Simulation summary

| Crystal | Space group | System | Method | Remark | Result |
|---|---|---|---|---|---|
| SrCuScSe2S | Cmcm | Mg_{Sc} defect | HSE06 | - | transition level above valence band (0/-1) 0.02 eV; transition level below conduction band (0/-1) 1.59 eV |
| monoclinic silver antimony sulfide | C2/c | (101) face, top layer half a layer of Ag, then S | r²SCAN | - | surface energy 0.24 J/m² |
| tetragonal lanthanum oxyfluoride | P4/nmm | Va_{F} defect | r²SCAN with HSE06 band edges | further charges may be stable | unpaired electrons (charge +1) 0.00; unpaired electrons (charge 0) 1; unpaired electrons (charge -1) 0.00 |
| β-barium orthotitanate | - | Cl_{O} defect, 4e Wyckoff site, (x, y, z) = (0.14, 0.68, 0.64) | r²SCAN with HSE06 band edges | further charges may be stable | unpaired electrons (charge +1) 0.00; unpaired electrons (charge 0) 1; unpaired electrons (charge -1) 0.00 |